1. gas-phase dissociative electron attachment e⁻ + AcOEt → OAc⁻ + C2H5, parent molecule: ethyl acetate: r²SCAN-D4//ωB97X-D3(BJ) (remark: not checked against measurements) thermochemical threshold at 0 K 0.38 eV
2. gas-phase dissociative electron attachment e⁻ + GeH3(NEt2) → GeH2(NEt2)⁻ + H: PBE0-D3(BJ)//ωB97X-D3(BJ) (remark: not checked against measurements) thermochemical threshold at 0 K 1.76 eV